Calculated properties

[r2SCAN meta-GGA] intermetallic CaLa₂Cu₉ [R3̄m]: electrons per atom (filled shells, La 5d) = 2.7, band centre from the Fermi level (filled shells, La 5d) = -2.48 eV, electrons per atom (filled shells, La 4f) = 0.2, band centre from the Fermi level (filled shells, La 4f) = -1.95 eV, electrons per atom (filled shells, Cu 3d) = 9.7, band centre from the Fermi level (filled shells, Cu 3d) = -3.19 eV
[r2SCAN meta-GGA] Sc₂MgCSb [P4/mmm]: electrons per atom (filled shells, Sb 5p) = 4.2, band centre from the Fermi level (filled shells, Sb 5p) = -3.90 eV
[r2SCAN meta-GGA] ordered Ta₀.₅Nb₂.₅Ir [P4̄m2]: electrons per atom (filled shells, Ta 5d) = 3.9, band centre from the Fermi level (filled shells, Ta 5d) = -2.52 eV, electrons per atom (filled shells, Nb 4d) = 4.2, band centre from the Fermi level (filled shells, Nb 4d) = -2.49 eV, electrons per atom (filled shells, Ir 5d) = 7.8, band centre from the Fermi level (filled shells, Ir 5d) = -3.62 eV
[r2SCAN meta-GGA] intermetallic La₂NiRh₃ [R3̄m]: electrons per atom (filled shells, Rh 4d) = 8.3, band centre from the Fermi level (filled shells, Rh 4d) = -2.44 eV
[r2SCAN meta-GGA] magnesium nickel boride MgNiB₄ [Cmmm]: electrons per atom (filled shells, Ni 3d) = 8.6, band centre from the Fermi level (filled shells, Ni 3d) = -3.15 eV, electrons per atom (filled shells, B 2p) = 2.8, band centre from the Fermi level (filled shells, B 2p) = -4.85 eV
[r2SCAN+rVV10] C₁₀H₈MnN₆O₄S₂ [P1̄]: electrons per atom (filled shells, Mn 3d) = 5.1, band centre from the valence band top (filled shells, Mn 3d) = -2.22 eV, electrons per atom (filled shells, C 2p) = 2.4, band centre from the valence band top (filled shells, C 2p) = -6.38 eV, electrons per atom (filled shells, O 2p) = 4.5, band centre from the valence band top (filled shells, O 2p) = -4.54 eV
[r2SCAN meta-GGA] hafnium iridium germanide HfIrGe [Pnma]: electrons per atom (filled shells, Ge 4p) = 3.0, band centre from the Fermi level (filled shells, Ge 4p) = -4.43 eV
[r2SCAN meta-GGA] K₂UB₂O₇ [C2/c]: electrons per atom (filled shells, K 3p) = 6.0, band centre from the valence band top (filled shells, K 3p) = -11.24 eV, electrons per atom (filled shells, U 6d) = 1.7, band centre from the valence band top (filled shells, U 6d) = -3.30 eV, electrons per atom (filled shells, U 5f) = 2.5, band centre from the valence band top (filled shells, U 5f) = -1.67 eV
[r2SCAN meta-GGA] intermetallic Ta₂Ir₂Au [P4/mbm]: electrons per atom (filled shells, Ta 5d) = 3.9, band centre from the Fermi level (filled shells, Ta 5d) = -3.32 eV, electrons per atom (filled shells, Ir 5d) = 7.9, band centre from the Fermi level (filled shells, Ir 5d) = -3.77 eV, electrons per atom (filled shells, Au 5d) = 9.6, band centre from the Fermi level (filled shells, Au 5d) = -4.66 eV
[r2SCAN meta-GGA] thulium platinum silicide TmPt₂Si₂ [I4/mmm]: electrons per atom (filled shells, Tm 5d) = 2.1, band centre from the Fermi level (filled shells, Tm 5d) = -3.21 eV, electrons per atom (filled shells, Pt 5d) = 9.0, band centre from the Fermi level (filled shells, Pt 5d) = -4.45 eV, electrons per atom (filled shells, Si 3p) = 3.0, band centre from the Fermi level (filled shells, Si 3p) = -4.61 eV
[r2SCAN meta-GGA] lutetium pyrosilicate [P2₁/c]: electrons per atom (filled shells, Lu 5d) = 1.1, band centre from the valence band top (filled shells, Lu 5d) = -2.87 eV, electrons per atom (filled shells, Lu 4f) = 14, band centre from the valence band top (filled shells, Lu 4f) = -1.46 eV, electrons per atom (filled shells, Si 3p) = 0.9, band centre from the valence band top (filled shells, Si 3p) = -4.09 eV
[r2SCAN meta-GGA] TiPt6In [P4/mmm]: electrons per atom (filled shells, Ti 3d) = 2.7, band centre from the Fermi level (filled shells, Ti 3d) = -3.10 eV, electrons per atom (filled shells, Pt 5d) = 9.0, band centre from the Fermi level (filled shells, Pt 5d) = -3.54 eV, electrons per atom (filled shells, In 5s) = 1.2, band centre from the Fermi level (filled shells, In 5s) = -6.41 eV
[r2SCAN meta-GGA] LaPdGa [Pnma]: electrons per atom (filled shells, La 5d) = 2.1, band centre from the Fermi level (filled shells, La 5d) = -2.51 eV, electrons per atom (filled shells, La 4f) = 0.2, band centre from the Fermi level (filled shells, La 4f) = -1.94 eV, electrons per atom (filled shells, Pd 4d) = 9.2, band centre from the Fermi level (filled shells, Pd 4d) = -3.54 eV
[r2SCAN+rVV10] C₁₄H₉IN₂ [P1̄]: electrons per atom (filled shells, C 2p) = 2.8, band centre from the valence band top (filled shells, C 2p) = -5.08 eV, electrons per atom (filled shells, H 1s) = 0.7, band centre from the valence band top (filled shells, H 1s) = -6.11 eV, electrons per atom (filled shells, N 2p) = 3.5, band centre from the valence band top (filled shells, N 2p) = -3.58 eV
[r2SCAN+U] Na2CuScF7 [Pnma]: electrons per atom (filled shells, Cu 3d) = 9.1, band centre from the valence band top (filled shells, Cu 3d) = -2.90 eV, electrons per atom (filled shells, Sc 3d) = 1.0, band centre from the valence band top (filled shells, Sc 3d) = -3.37 eV, electrons per atom (filled shells, F 2p) = 5.7, band centre from the valence band top (filled shells, F 2p) = -2.77 eV
[r2SCAN+U] CoTi(SO₄)₃ [Cc]: electrons per atom (filled shells, O 2p) = 4.9, band centre from the valence band top (filled shells, O 2p) = -3.75 eV